Computed values

Calculations on a lone Cr ad-atom on Al(100) with r2SCAN+rVV10 yield a d_min(adatom–Al) at the saddle point of the lowest-energy hopping path of 2.57 Å, a transition-state height above the clean surface's topmost atom, for the lowest-barrier hop of 1.92 Å and an unsigned Hirshfeld spin moment of the adatom in the transition state for the easiest hop of 4.61 μB.